Computed values

PBEsol predicts that hexagonal cadmium(II) sulfide (4 GPa) has a lowest Γ-point phonon frequency excluding acoustic modes (imaginary reported as negative) of 29.48 cm-1.
PET-OMat-S (machine-learned potential) gives HgZnSeTe (P3m1) (+3% biaxial strain in the (11-20) plane) a lowest Γ-point phonon frequency excluding acoustic modes (imaginary reported as negative) of 30.22 cm-1.
SevenNet-0 (machine-learned potential) gives Ga₅P₂As₂Sb (No. 160) a lowest Γ-point phonon frequency excluding acoustic modes (imaginary reported as negative) of 35.37 cm-1.
PBEsol predicts that Li₃NbTe₃S (No. 160) has a lowest Γ-point phonon frequency excluding acoustic modes (imaginary reported as negative) of 25.80 cm-1.
PBEsol predicts that Cr2Tl (I4/mmm) (+1.5% uniaxial strain along [001]) has a lowest Γ-point phonon frequency excluding acoustic modes (imaginary reported as negative) of 120.2 cm-1.
PET-OMAD-S+D3(BJ) (machine-learned potential) gives InGaPSb (No. 156) a lowest Γ-point phonon frequency excluding acoustic modes (imaginary reported as negative) of 40.22 cm-1.
PBEsol gives wurtzite InP (P63mc) a lowest Γ-point phonon frequency excluding acoustic modes (imaginary reported as negative) of 50.94 cm-1.
PBE gives zinc-blende ZnSe (-1% equibiaxial strain in (001)) a lowest Γ-point phonon frequency excluding acoustic modes (imaginary reported as negative) of 198.1 cm-1.
PBE predicts that calcium magnesium silicide (No. 62) (uniaxially strained by +0.8% along [001]) has a lowest Γ-point phonon frequency excluding acoustic modes (imaginary reported as negative) of 119.3 cm-1.
PBE predicts that TiVC₂ (No. 123) has a lowest Γ-point phonon frequency excluding acoustic modes (imaginary reported as negative) of 279.1 cm-1.
PET-MAD-S 1.6 (machine-learned potential) gives Ga4AlSb5 (I-4m2) a lowest Γ-point phonon frequency excluding acoustic modes (imaginary reported as negative) of 45.19 cm-1.
GFN1-xTB (tight binding) gives Al₂InGa₃As₆ (No. 157) (-0.8% equibiaxial strain in (0001)) a lowest Γ-point phonon frequency excluding acoustic modes (imaginary reported as negative) of 32.43 cm-1.
GFN1-xTB (tight binding) gives GeSi₂ (No. 156) (uniaxially strained by -3% along [0001]) a lowest Γ-point phonon frequency excluding acoustic modes (imaginary reported as negative) of 59.46 cm-1.
PET-OMat-S (machine-learned potential) gives PtPd₃Si₄ (No. 99) a lowest Γ-point phonon frequency excluding acoustic modes (imaginary reported as negative) of 69.84 cm-1.
PBEsol predicts that zinc-blende germanium carbide (No. 216) (-2% equibiaxial strain in (001)) has a lowest Γ-point phonon frequency excluding acoustic modes (imaginary reported as negative) of 677.5 cm-1, a mean electronic dielectric constant ε_∞ of 7.803, a static refractive index n(0) averaged over directions of 2.793 and a birefringence (n_e − n_o) of 0.053.
MACE-MPA-0 (machine-learned potential) predicts that In2AuSb (F-43m) has a lowest Γ-point phonon frequency excluding acoustic modes (imaginary reported as negative) of 33.53 cm-1.
Tersoff (force field) predicts that GeSi₇ (No. 35) (1.5 GPa) has a lowest Γ-point phonon frequency excluding acoustic modes (imaginary reported as negative) of 128.4 cm-1.
PET-OMat-S (machine-learned potential) gives ScTiN2 (P4/mmm) (at 15 GPa) a lowest Γ-point phonon frequency excluding acoustic modes (imaginary reported as negative) of 292.3 cm-1.
PET-OMat-S (machine-learned potential) predicts that PtNiCu₂ (No. 12) (1.5 GPa) has a lowest Γ-point phonon frequency excluding acoustic modes (imaginary reported as negative) of 107.3 cm-1.
PBEsol gives LiCa3MgB3N6 (R-3m) a lowest Γ-point phonon frequency excluding acoustic modes (imaginary reported as negative) of 125.9 cm-1, a mean electronic dielectric constant ε_∞ of 4.608, a static refractive index n(0) averaged over directions of 2.147 and a birefringence (n_e − n_o) of -0.037.
MACE-MPA-0 (machine-learned potential) gives BaTi₂SnO₆ (No. 225) a lowest Γ-point phonon frequency excluding acoustic modes (imaginary reported as negative) of -194.3 cm-1.
r²SCAN predicts that indium monoselenide (No. 140) has a lowest Γ-point phonon frequency excluding acoustic modes (imaginary reported as negative) of -39.40 cm-1.
PET-OMat-S (machine-learned potential) gives ZnAuAg₂ (No. 25) a lowest Γ-point phonon frequency excluding acoustic modes (imaginary reported as negative) of 58.72 cm-1.
SevenNet-0 (machine-learned potential) gives TaNbS₅ (No. 38) (remark: doubtful: it relaxed to a cell whose proportions differ from the given one's by over 8%) a lowest Γ-point phonon frequency excluding acoustic modes (imaginary reported as negative) of -148.5 cm-1.